transition-state theory with Eckart tunneling on PW6B95-D3(BJ)//ωB97X-D3(BJ) gives the vapor-phase ligand metathesis of SnH(CH3)3 with SiH4 giving SnH2(CH3)2 and SiH3CH3 (remark: not checked against measurements) a log10 of the high-pressure-limit rate constant (cm³ molecule⁻¹ s⁻¹) at 100 °C of -48.2, a log10 of the high-pressure-limit rate constant (cm³ molecule⁻¹ s⁻¹) at 200 °C of -40.8, a log10 of the high-pressure-limit rate constant (cm³ molecule⁻¹ s⁻¹) at 300 °C of -35.9 and a log10 of the high-pressure-limit rate constant (cm³ molecule⁻¹ s⁻¹) at 400 °C of -32.5.